| Compound | Method | Interface energy per unit area [J/m²] |
|---|---|---|
| Rh on CdSe(000-1) | r2SCAN meta-GGA | 1.08 |